DFT results

## Ta2WMo8 (space group C2/m), (001) surface, 20.5 Å film
r2SCAN+SOC results
vacuum work function: 3.73 eV